[PET-OMAD-S (machine-learned potential)] Nb3MoAs6 in Cm: bulk modulus K = 101 GPa
[HSE06] Rb2NiH4 in I4/mmm, no. 139, (1 0 0)-oriented surface, 11.7 Å film: calculated Eg (direct) = 2.915 eV
[PBEsol] Ba3MnN3 in P6_3/m, no. 176, (0001)-oriented surface, 5.4 Å film: WF = 2.2 eV
[TM] MgScAg10 in Imm2, no. 44: density of states within about 0.4 eV of the Fermi energy = 0.410 states/eV per atom
[r²SCAN] BaSrCa2Au4In4 in C2/m: mass density = 8.056 g cm⁻³, mean nearest-neighbour distance = 2.988 Å, a-axis length = 17.76 Å, b-axis lattice constant = 4.846 Å, c-axis lattice parameter = 8.426 Å, angle β between the conventional lattice vectors a and c = 118.1 °
[HISS] ordered Cd0.8Zn0.2S0.2Se0.8 in R3m, no. 160: calculated Eg (direct) = 1.951 eV, harmonic mean of the directional hole effective masses = 0.359 m_0
[optB88-vdW] cubic double perovskite strontium aluminum niobate, germanium dopant on an aluminum site, 1 in 4 (remark: doubtful): total magnetic moment per cell = 0.331 μ_B, maximum atom-resolved spin moment = 0.132 μ_B
[r²SCAN] Ba2Ir3AgSn4 in C222, no. 21, bismuth dopant on a tin site (site 1 of 3), 1 in 12: a-axis length = 6.744 Å, b-axis lattice constant = 6.716 Å, c-axis lattice parameter = 10.69 Å, average distance from the dopant site to its 4 nearest neighbors = 2.770 Å, per-atom volume change ΔV/V0 = 0.621 %
[PBEsol] ZrCo4Au in F-43m, Al substituting for Co, 1 in 16: density of states within about 0.4 eV of the Fermi energy = 1.199 states/eV per atom, DOS spin polarization near EF = -57.92 %, maximum atom-resolved spin moment = 1.282 μ_B
[PBEsol] Al6C3N2 in R-3m, no. 166, tellurium dopant on a nitrogen site, 1 in 8: substitution energy E_sub = 5.8 eV
[PET-OMAD-S (machine-learned potential)] TiCo6P4 in P-6m2, no. 187, carbon dopant on a phosphorus site (6-fold site), 1 in 12: substitution energy E_sub = 2.7 eV
[r²SCAN] ordered GaP0.75Sb0.25 in I-42m, no. 121, silicon dopant on a phosphorus site (site 2 of 2), 1 in 12: calculated maximum bandgap in the neighbourhood of the Fermi energy = 0.818 eV, calculated occupied-unoccupied gap = 0.000 eV
[LDA] MgB2 (magnesium diboride), thin (10-11)-oriented layer, about 11 Å thick, with Sc for the outermost Mg: density of states within about 0.2 eV of the Fermi energy = 0.253 states/eV per atom
[HSE06] Ba2AuAg3Sn4 in P-4m2, neutral Ag vacancy (5-fold site), 30-atom cell, from the pure elements (remark: doubtful: it includes the strain energy of another functional's geometry): energy of formation = 0.8 eV
[r²SCAN] CuNO3 (copper(I) nitrate) in R-3c, no. 167, silver dopant on a copper site, 1 in 8: photon energy at which the absorption coefficient reaches 10 μm⁻¹ = 1.007 eV, reflectivity at 589 nm = 42.62 %, index of refraction at 589 nm = 1.604, extinction coefficient at 589 nm = 2.098, index of refraction at 193 nm = 1.545, extinction coefficient at 193 nm = 0.818
[r²SCAN] Mg5AuZn2 in I4/mcm: density of states within about 0.4 eV of the Fermi energy = 0.282 states/eV per atom
[HSE06] NaScBi2O6 in R3, no. 146, tellurium dopant on a bismuth site (site 1 of 2), 7.14% Te: calculated maximum bandgap in the neighbourhood of the Fermi energy = 1.607 eV, calculated occupied-unoccupied gap = 0.000 eV
[PBEsol] Al6As5N in P31m: harmonic mean of the directional hole effective masses = 0.299 m_0, G_VRH = 43.01 GPa, Hill-averaged Young's modulus = 110.3 GPa, max. Γ phonon freq. (computed cell) = 590.3 cm^-1, median energy of optical excitations = 4.249 eV, mixing enthalpy with respect to P63mc AlN and P63mc AlAs = 92.09 meV/atom
[HSE06] TiPt2Ga in Pmmn, no. 59, neutral titanium-on-platinum antisite defect, 32-atom cell: density of states within about 0.4 eV of the Fermi energy = 0.389 states/eV per atom
[PBEsol] HfTiVTa2C5 in Pm, no. 6: density of states within about 0.4 eV of the Fermi energy = 0.326 states/eV per atom, mixing enthalpy with respect to R3m Ti2VTa2C5 and R3m Hf2VTa2C5 = 12.47 meV/atom
[LDA] IrIn2O6 in P4_2/mnm, no. 136: density of states within about 0.4 eV of the Fermi energy = 0.481 states/eV per atom, maximum atom-resolved spin moment = 0.000 μ_B
[HSE06] ScFeC2 in P4/nmm, (100) surface, 8.3 Å film: density of states within about 0.2 eV of the Fermi energy = 0.164 states/eV per atom, DOS spin polarization near EF = -8.39 %, maximum atom-resolved spin moment = 3.053 μ_B
[PBEsol] BaZn2 in Imma, no. 74, (1 1 0)-oriented surface, 4.2 Å film: density of states within about 0.2 eV of the Fermi energy = 0.613 states/eV per atom
[r²SCAN] InGa6P7 in P1, Ge substituting for Ga (site 2 of 3), 1 in 12: a-axis length = 5.501 Å, b-axis lattice constant = 6.762 Å, c-axis lattice parameter = 8.807 Å, average distance from the dopant site to its 4 nearest neighbors = 2.395 Å, per-atom volume change ΔV/V0 = 0.756 %
[vdW-DF-C09] CsTlTaCl6 in P3m1, no. 156: calculated E_gap = 0.0 eV
[r²SCAN+rVV10] ordered Mg0.4Zn0.6S0.8Te0.2 in R3m, no. 160, (11-20)-oriented surface, 3.9 Å film: ionization potential = 6.2 eV
[HLE17] Rb2NaIrBr6 in P-3m1, no. 164: harmonic mean of the directional hole effective masses = 3.969 m_0
[PBEsol] RbTlTaSBr5 in Imm2: mean atomic volume = 30 Å^3/atom
[PET-MAD-S 1.6 (machine-learned potential)] Cs4F3Br in Pmmm, no. 47: enthalpy of formation = -2.6 eV atom⁻¹
[HSE06] Au3Sn2Sb, thin (110)-oriented layer, about 13 Å thick (on the ordered crystal's own axes), with Ge for the outermost Sn: WF = 4.7 eV
[r²SCAN] Nb7ReRh8 in C2/m, no. 12, far pair: shortest Re–Re distance = 4.799 Å
[PBEsol] CoNi2Zn in R-3m, (11-20) surface, 3.8 Å film: magnetic moment = 0.7 μ_B/atom